Calculated properties

Sc3AlN4(11-20) (space group R-3m, #166), t_film = 7.8 Å; MACE-MPA-0 (machine-learned potential); surface energy σ 2.5 J m-2
GaAl5N3As3 (space group P3m1, #156), neutral interstitial N, pure-element reservoirs, 48-atom supercell; PBE+rVV10L (remark: doubtful: it includes the strain energy of another functional's geometry); defect formation enthalpy ΔHf 2.2 eV
tin antimonide(100) (space group Pmna, #53), t_film = 12.0 Å; PBE+D3 (remark: doubtful); D(E) averaged from about 0.2 eV below to about 0.2 eV above EF 0.427 states/eV per atom
MnVO4 (space group Cmcm, #63); GGA-PBEsol; magnetic moment per atom 0.4 μ_B/atom
Ga3AsSb2(100) (space group I-4m2, #119), t_film = 6.3 Å; GGA-PBEsol; surface energy σ 0.6 J m-2
In3GaAlAs5 (space group Cm, #8), neutral As vacancy (next to 1 Al and 3 In), supercell of 30 atoms; GGA-PBEsol (remark: doubtful); total magnetization of the cell 0.081 μB; highest spin moment of any atom 0.010 μB
HfZrGe2O8 (space group I-4m2, #119), Sb dopant on a Ge site (site 1 of 2), 1 of 6 replaced; LDA (remark: doubtful); total magnetization of the cell 0.029 μB; highest spin moment of any atom 0.005 μB
fcc titanium(001), t_film = 8.2 Å; GGA-PBE; D(E) averaged from about 0.2 eV below to about 0.2 eV above EF 1.695 states/eV per atom
GaAlNAs (space group P3m1, #156), Zn dopant on an Al site, x_Zn = 11.1%; GGA-PBE; D(E) averaged from about 0.4 eV below to about 0.4 eV above EF 0.106 states/eV per atom
Mg3Al4 (space group C2/m, #12); GGA-PBE; D(E) averaged from about 0.4 eV below to about 0.4 eV above EF 0.374 states/eV per atom
monoclinic double perovskite barium neodymium niobate (space group C2/m, #12), P dopant on an O site (4-fold site), x_P = 16.7%; GGA-PBEsol; unit cell dimension a 10.78 Å; lattice parameter b 6.411 Å; cell parameter along the c axis 6.384 Å; mean distance between the dopant and the closest atom 2.589 Å; per-atom volume change ΔV/V0 11.54 %
Mg4Ge2SnSiN8 (space group P1, #1); GGA-PBEsol; theoretical density 4.342 g/cm3; average nearest-neighbor distance 1.891 Å; unit cell dimension a 5.188 Å; lattice parameter b 5.556 Å; cell parameter along the c axis 6.651 Å; average nearest-neighbor distance around Si (CN = 4) 1.762 Å